BeZnO2 (No. 33) / r2SCAN+rVV10 / magnetic moment: 0.00 μB per atom
Cu2CdSnTe2S2 (C2) / the study of doping limits (r2SCAN, against HSE06's band edges) / p-type doping limit above the valence-band top: 0.16 eV / n-type doping limit below the conduction-band bottom: 0.22 eV / lower doping limit: 0.16 eV